{"formula": "SnGa2MgAs4", "sg": "I-42m, No. 121", "xc": "TM", "mean electron mass [m_e]": 0.06}
{"formula": "Na2GeN2", "sg": "I4/mmm", "case": "+1.5% biaxial strain in the (100) plane", "xc": "CHGNet 0.3.0 (machine-learned potential)", "volume [Å³/atom]": 16}
{"formula": "Rb2CdO2", "sg": "I4/mmm", "xc": "GGA-PBEsol", "long-wavelength refractive index (mean over directions)": 1.806}
{"formula": "ordered HfCl2I0.5Br1.5", "sg": "P1, No. 1", "xc": "PET-OMat-S+D3(BJ) (machine-learned potential)", "volume [Å³/atom]": 31}
{"formula": "ordered AgZn0.5Cd0.5", "sg": "I-4m2, No. 119", "case": "same cell size and shape as Ag2ZnIn", "xc": "GGA-PBEsol", "resistivity times mean free path, ρλ (in the basal plane) [10⁻¹⁶ Ω m²]": 8.451}
{"formula": "SrAl2Te4", "sg": "Cccm", "xc": "r²SCAN", "lowest optical phonon at the zone centre (negative if imaginary) [cm⁻¹]": 34.50, "mean lattice thermal conductivity at 300 K [W/(m K)]": 1.562, "mean lattice thermal conductivity at 300 K with a single isotope of each element [W/(m K)]": 1.577}
{"formula": "Au7Pd2", "sg": "P-31m, No. 162", "xc": "HSE", "density of states within about 0.4 eV of the Fermi level [states/eV per atom]": 0.276}
{"formula": "Cs3RbBr8", "sg": "Cm", "xc": "r2SCAN+SOC", "energy of formation [eV/atom]": -1.5}
{"formula": "Pt5Au", "sg": "P-62m", "case": "on the lattice of Pt5Cu", "xc": "HSE", "calculated band gap [eV]": 0.0}
{"formula": "Mg5Sr", "sg": "P6/mmm, No. 191", "xc": "PET-OMat-S (machine-learned potential)", "remark": "without LO-TO splitting", "top optical phonon [cm-1]": 284}
{"formula": "Pb5SnTe6", "sg": "C2/m", "xc": "LDA", "remark": "doubtful: it includes the strain energy of another functional's geometry", "energy of formation [eV/atom]": -0.3}
{"formula": "Y2NBi", "sg": "P4/nmm", "case": "+1% biaxial strain in the (110) plane", "xc": "r²SCAN", "strain normal to the (110) plane [%]": -0.249}
{"formula": "In4BAsP2Sb2", "sg": "Cm, No. 8", "xc": "mBEEF", "remark": "doubtful: it includes the strain energy of another functional's geometry", "energy of mixing from In4BAs3Sb2 and In4BP3Sb2 in the Cm structure [meV/atom]": -1.249}
{"formula": "Sn5C3", "sg": "R3m", "xc": "GGA-PBEsol", "calculated band gap [eV]": 0.0}
{"formula": "SnPbSe2", "sg": "Pmmn, No. 59", "xc": "r²SCAN", "lowest optical phonon at the zone centre (negative if imaginary) [cm⁻¹]": -56.56}
{"formula": "MgHg3Te4", "sg": "P-4m2", "xc": "PET-MAD-S 1.6 (machine-learned potential)", "lowest optical phonon at the zone centre (negative if imaginary) [cm⁻¹]": 16.12}